DFT results

r2SCAN gives Nb₂WAl [P4/mmm, tetragonal] a density of states within about 0.4 eV of the Fermi level of 0.658 states/eV per atom and a highest zone-centre vibration of the computed cell of 327.0 cm⁻¹.
r2SCAN gives In₃AsSb₂ [Pmm2, orthorhombic] a density of 5.574 g/cm³, a mean distance to the nearest neighbour of 2.734 Å, a lattice constant a of 4.531 Å, a lattice constant b of 13.62 Å, a lattice constant c of 6.399 Å and a mean distance from the In site to its 4 nearest neighbours of 2.777 Å.
r2SCAN gives Ti4Fe [I4/m] (at 6 GPa) a lowest optical phonon at the zone centre (negative if imaginary) of 92.50 cm⁻¹.
r2SCAN predicts that Nb₅Cr [Cmmm, orthorhombic] has a calculated band gap of 0.00 eV.
SevenNet-l3i5+D3(BJ) (machine-learned potential) gives CdGa₂SiO₆ [P3̄m1, trigonal] a bulk modulus of 91 GPa.
HSE06 gives La₂PtSi₃ [C2, monoclinic] a density of states within about 0.4 eV of the Fermi level of 0.359 states/eV per atom.
RS-DDH predicts that MgZnSe2 [R3m] (-3.6% biaxial strain in the (0001) plane, other dimensions held) has a calculated band gap of 3.15 eV.
r²SCAN+D3(BJ) predicts that MgLaAg₂Cu₂ [P3̄m1, trigonal] (lattice fixed to that of MgLaAg₂Zn₂) has a calculated band gap of 0.00 eV.
MACE-MPA-0 (machine-learned potential) gives LaPd3Au2 [P6/mmm] a highest zone-centre vibration of the computed cell of 216.6 cm⁻¹.
PBEsol gives V3IrRh2 [C2/m] a lowest optical phonon at the zone centre (negative if imaginary) of 86.85 cm⁻¹.
HSE06 predicts that Rb₂LuBiS₄ [P2/m, monoclinic] (P = 4 GPa) has a lowest optical phonon at the zone centre (negative if imaginary) of 56.49 cm⁻¹.
HSE06 gives Zn₉Li [P4/mmm, tetragonal] a calculated band gap of 0.00 eV.
WC predicts that Rb₂V₂BrCl₅ [Amm2, orthorhombic] (remark: not the ground state; doubtful) has a largest spin moment on one atom of 1.881 μB.
HISS+SOC predicts that Cu3Ni3Sn2 [Fmmm] (-1.5% biaxial strain in the (100) plane) has a calculated band gap of 0.00 eV.
TM gives YCuP₂ [I4̄m2, tetragonal] (remark: doubtful) a mean Fermi velocity of 4.670 10⁵ m/s.
HSE06 predicts that MgZrPdZn [F-43m] has a density of states within about 0.2 eV of the Fermi level of 0.389 states/eV per atom and a mean Fermi velocity of 4.971 10⁵ m/s.
PBEsol gives Zn₂ZrO₄ [Imma, orthorhombic] a hole mass (harmonic mean over directions) of 1.393 m_e, a shear modulus (Hill average) of 55.80 GPa, a Young's modulus (Hill average) of 149.5 GPa, a Poisson's ratio (Hill average) of 0.339 and a longitudinal speed of sound in a polycrystal of 6.303 km/s.
HSE06 gives K2ThSnSeS3 [Pm] a calculated band gap of 1.97 eV.
PET-OMat-S (machine-learned potential) gives TaPtTl [F4̄3m, cubic] a volume of 21.1 Å³/atom.
PET-OMat-S (machine-learned potential) gives TiCoNiAl [F4̄3m, cubic] a volume of 12.6 Å³/atom.
r2SCAN gives K₃Sc₃Se₂STe₃ [Cm, monoclinic] (under uniaxial strain of -0.8% in the [100] direction) (remark: without LO-TO splitting) a highest zone-center phonon frequency of 275 cm-1.
r2SCAN predicts that Zr₃TaSi₄ [Pm, monoclinic] has a density of states within about 0.2 eV of the Fermi level of 0.385 states/eV per atom.
PBEsol gives La₃P₂S [Immm, orthorhombic] a volume of 26.0 Å³/atom.
PBEsol gives CuBi₂CrO₆ [C2/m, monoclinic] (remark: doubtful) a volume of 12.0 Å³/atom.